Simulation summary

| formula | space group | case | theory | remark | result |
|---|---|---|---|---|---|
| Pd6Ag5Sn | P2/m, #10 | neutral Ag_{Pd} center (next to 6 Ag, 4 Pd and 2 Sn), 24-atom host supercell, chemical potentials taken from the elemental phases | SevenNet-l3i5 (machine-learned potential) | - | E_f 0.50 eV |
| Al2O3 | Cm | neutral Al vacancy, 30-atom cell, O-rich | PBEsol+D3(BJ) | doubtful: it includes the strain energy of another functional's geometry | E_f 5.79 eV |
| LaTl2P2S7 | C2/m | neutral Cu interstitial, 24-atom cell, from the pure elements | PET-OMat-S (machine-learned potential) | - | E_f 0.48 eV |
| MoW3S4Se4 | Pm, #6 | - | B3PW91 | - | E_onset (α = 10 μm⁻¹) 2.736 eV; R at 589 nm 32.13 %; optical constant n at 589 nm 3.617; extinction coefficient at 589 nm 0.000; optical constant n at 193 nm 2.732; extinction coefficient at 193 nm 2.267 |
| Hf3Pt2NiAl3 | P-62m | - | HSE06 | - | bulk modulus B 168 GPa |
| Ti3Rh | Cmcm | (001) surface, 8.8 Å film | r²SCAN+SOC | - | average DOS within approximately ±0.2 eV of the Fermi level 1.135 states/eV per atom |
| D022 tantalum trialuminide | - | Pb_{Al} center (site 1 of 2), 1 out of 27 | PBEsol | - | average DOS within approximately ±0.4 eV of the Fermi level 0.231 states/eV per atom |
| thorium monoantimonide (110) surface | Pm-3m, #221 | t_film = 13.5 Å | v2-sregTM | - | vacuum work function 3.60 eV |
| AgGaSn2 | P4/mmm, #123 | Ge_{Sn} center, with 5% germanium | HISS | doubtful | average DOS within approximately ±0.4 eV of the Fermi level 0.301 states/eV per atom |
| Ca2Au3Zn6 | P-62m, #189 | - | r²SCAN+SOC | doubtful | average DOS within approximately ±0.4 eV of the Fermi level 0.364 states/eV per atom |
| SrPd2P4 | - | (100) film, with a thickness of about 10 Å, orientation given in the ordered crystal's own axes | PBEsol | doubtful | vacuum work function 4.53 eV |
| MgCd3Te4 | Pmm2 | Ga substituting for Cd (site 1 of 2), 1 in 12 | r²SCAN+rVV10 | doubtful: the moment doesn't fit the electron count, so bands are partly filled on this k-mesh | computed largest gap near E_F 1.152 eV; computed energy separation between the highest filled and lowest empty states 0.000 eV |